Formula; Symmetry; Theory; Heat of formation [eV atom⁻¹]
ordered Mg0.75Zn1.25PtO4; Cmm2, orthorhombic; DFT (r2SCAN); -1.52
InMo3O6; Cm; DFT (r2SCAN); -1.74
Bi2 In1 S12 Y5; C2/c, monoclinic; hybrid DFT (HSE06); -1.61
CaNd2Os3Si9; Cmmm; DFT (r2SCAN); -0.47
Cs1 Cu1 Ni1 P2; I-4m2, tetragonal; DFT (r2SCAN); -0.38
Cu2 Mg1 S1 Se3 Si1; Cm, monoclinic; r2SCANh; -0.74
Ag2In2SF6; Fd-3m; DFT (r2SCAN); -2.02
K2 Nb3 Se6; P6_3/mcm, hexagonal; DFT (PBEsol); -1.08
GeAs2Se4; R-3m; HSE06+D3; -0.13
Bi4 O32 Tl1 V5 W4; P1, triclinic; r2SCAN+rVV10; -2.15
Ga2 Mg1 P4 Si1; Pmn2_1, orthorhombic; DFT (r2SCAN); -0.51
GaTiV2N2; P3m1; DFT (r2SCAN); -1.08